DFT results

[r2SCAN] chromium niobium sulfide (Cr3Nb9S16) in P-3m1, (0001) surface (remark: on (0001), next to Nb): barrier to splitting gaseous CH4 in r2SCAN = 0.25 eV, barrier to splitting adsorbed CH4 in r2SCAN = 0.68 eV, transition-state energy for splitting CH4 in r2SCAN = 0.25 eV, energy of CH4's fragments side by side in r2SCAN = -0.49 eV
[r2SCAN] barium hafnium oxide (Ba3Hf5O13) in Pmma, (001) surface (remark: on (001), C next to Hf, H to Hf and O): barrier to splitting gaseous CH4 in r2SCAN = 1.03 eV, barrier to splitting adsorbed CH4 in r2SCAN = 1.21 eV, transition-state energy for splitting CH4 in r2SCAN = 1.03 eV